Crystal & Case & Functional & Remark & Quadrupole coupling C_Q of ⁶⁷Zn [MHz] \\
\hline
InGaZnO$_{4}$ quenched into the amorphous state at 3 K ps⁻¹ & Zn atom (bonded to 4 O at 1.91 to 2.02 Å), melt-quench model no. 2, without defects & r2SCAN with semicore states & such values missed their lab check; a learned potential made the glass & -20.7 \\